Computed values

Crystal & Method & Remark & Result \\
\hline
I41/amd Sn(100) on Pnma PdGe(011) & r2SCAN+rVV10 & - & work of separation 1.36 J/m²; shortest distance across 2.69 Å; contact potential -0.641 eV \\
orthorhombic dicobalt silicide (100) on an orthorhombic Rb$_2$PtS$_2$(001) substrate, lattice match 2 & r2SCAN+rVV10 & - & shortest distance across 2.23 Å; interface dipole 3.77 eV \\
Fm-3m Au(111) on I4/mmm KAgO(101) & r2SCAN+rVV10 & this method failed a lab check: work of separation & work of separation 0.635 J/m² \\
trigonal Sb$_2$Te(0001)/trigonal SrZn$_2$As$_2$(0001) contact & r2SCAN+rVV10 with HSE06 band edges & this method failed a lab check: a barrier's change between two metals on one substrate & electron barrier 0.993 eV; hole barrier 0.0947 eV \\
cubic Cu$_3$Au(100) on an orthorhombic zirconium monosilicide (010) substrate & r2SCAN+rVV10 & - & work of separation 4.32 J/m²; shortest distance across 2.41 Å; contact potential -0.000266 eV \\
P42/mnm TaO2(100) on Fm-3m SrCl2(111) & r2SCAN+rVV10 & - & shortest distance across 2.42 Å; interface dipole 0.913 eV \\
cubic zinc sulfide (110)/orthorhombic calcium scandate (001) interface & r2SCAN+rVV10 with HSE06 band edges & - & valence offset (film less substrate) 1.25 eV; conduction offset (film less substrate) -0.543 eV \\
rhombohedral KTbS$_2$(10$\bar{1}$1)/tetragonal copper gallium sulfide (110) interface & r2SCAN+rVV10 with HSE06 band edges & 4f levels left out & valence offset (film less substrate) -0.411 eV; conduction offset (film less substrate) 0.546 eV \\
monolayer MoTe2 on Ru(10-10) & r2SCAN+rVV10 with HSE06 band edges & this method failed a lab check: a barrier's change between two contacts, against spectra & electron barrier 0.777 eV; hole barrier 0.598 eV \\
Fm-3m Pt(111) on P3112 V6C5(0001) & r2SCAN+rVV10 & - & work of separation 4.84 J/m²; shortest distance across 1.92 Å; contact potential 0.331 eV \\
cubic gold(110) on a rhombohedral NaInSe$_2$(01$\bar{1}$2) substrate, lattice match 3 & r2SCAN+rVV10 & this method failed a lab check: work of separation & work of separation 0.938 J/m² \\
orthorhombic scandium(III) selenide (001) on a cubic strontium titanate (110) substrate & r2SCAN+rVV10 & - & work of separation 1.33 J/m²; shortest distance across 1.91 Å; interface dipole 0.0756 eV \\